First-principles data

With rev-vdW-DF2, we obtain for Br1 Nb2 Pt2 S7 (space group Cm, #8) (near pair) an interaction energy of the pair (negative for attraction) of 0.895 eV.
Calculations on SnPd7Te8 (tin palladium telluride) (space group Cm, #8) (long dopant–dopant distance) with DFT-HSE06 (remark: doubtful: it includes the strain energy of another functional's geometry) yield an interaction energy of the pair (negative for attraction) of 0.064 eV.
With HISS, we obtain for the Zr-Rh compound Zr2Rh25 (space group I4/mmm, #139) (mid pair) (remark: doubtful: it includes the strain energy of another functional's geometry) an interaction energy of the pair (negative for attraction) of -0.272 eV.
With r2SCAN-L, we obtain for the Rh-Ir-Pt compound Rh15Ir2Pt19 (space group P-1, #2) (long dopant–dopant distance) (remark: doubtful: it includes the strain energy of another functional's geometry) an interaction energy of the pair (negative for attraction) of 0.001 eV.